| compound | symmetry | system | theory | work function φ [eV] |
|---|---|---|---|---|
| Mo3S3Br | R-3 | (2-1-13)-oriented surface | r²SCAN | 5.0 |
| Sc3GeN2 | P63/mmc | (10-12) surface | r²SCAN | 3.1 |
| Sn3CoFe2 | Cmmm | (0 0 1)-oriented surface | r²SCAN | 4.6 |
| InPt4Ge3 | Cmc21 | (1 1 0)-oriented surface | r²SCAN | 4.4 |
| Al2RhNi | Fm-3m | (1 1 0)-oriented surface, spin-paired calculation | r2SCAN+rVV10 | 5.0 |
| Nb3O7 | P21/m | (1 0 0)-oriented surface | r2SCAN+rVV10 | 4.2 |
| FeNi5Ge3 | P63/mcm | (10-12) surface | r²SCAN | 4.5 |
| Zr6Hf2N | P-3m1 | (01-18)-oriented surface | r²SCAN | 3.4 |
| ZnOsNi6 | Fm-3m | (1 1 0)-oriented surface | r²SCAN | 4.5 |
| Cd12As7Te2 | C2/m | (5 1 1)-oriented surface | r²SCAN | 5.2 |
| Th4ZrAgIn2 | I4/mcm | (101) surface | r²SCAN | 3.5 |
| PtCuZn2 | I4/mmm | (112) surface | r2SCAN+rVV10 | 4.9 |
| Sc2GaTe | I41/amd | (001) surface | r²SCAN | 3.8 |
| NiGeSe | Pca21 | (0 1 0)-oriented surface, spin-paired calculation | r²SCAN | 5.3 |
| Os4Ta3Li | I41/amd | (1 0 2)-oriented surface | r²SCAN | 4.8 |
| Sr5PtBi3 | P63/mcm | (0001) surface | r2SCAN+rVV10 | 3.2 |